compound	system	theory	remark	result
dimerized Si(100)-(2×1) with one terminal Si-F bond per dimer atom	etch step (*Si)SnF3 + F2(g) → *SiF + SnF4(g) (F2 breaking the last Sn-Si back bond; once the site has reacted with 2 F2; Sn in place of the reacting Si atom), 1.18 nm² supercell	r2SCAN+rVV10	may include the relief of strain in an etched pit	change in outward dipole moment per cell after the reaction step and removal of any gaseous product, relative to the surface before the step 0.21 e Å
α-cristobalite SiO₂(101) at a single-silanol coverage of 4.9 groups/nm²	etch step (*O)2SiF2 + CF4(g) → (*O)SiF3 + *OCF3 (CF4 breaking the Si-O back bond; once the site has reacted with 1 HF), 1.63 nm² supercell	r2SCAN+rVV10	-	change in outward dipole moment per cell from the initial surface to the adsorbed products -0.06 e Å